Simulation summary

Task: estimate the PET-MAD-S 1.6 (machine-learned potential) result for PdRu3Sc4 [Cmmm].
Answer: energy per atom referenced to the P4/mmm atomic arrangement -12.16 meV atom⁻¹

Q: What does HSE06 give for Bi2Hf6Zn [P-62m]?
A: The stiffness matrix element C33 is 152.9 GPa, the stiffness matrix element C44 is 74.40 GPa, the VRH Poisson's ratio is 0.267, the longitudinal wave velocity of the polycrystalline aggregate is 3.899 km/s, the isotropic aggregate VS is 2.197 km/s and the Debye temperature (elastic) is 259.9 K.

Q: What does r2SCAN+rVV10 give for Pd3Zn [P6_3/mmc]?
A: The electronic density of states near the Fermi level (within about 0.2 eV) is 0.959 states/eV per atom.

Q: What does r2SCAN-L give for Sc3RuGa2Zn3 [P-62m]?
A: The electronic density of states near the Fermi level (within about 0.2 eV) is 0.921 states/eV per atom.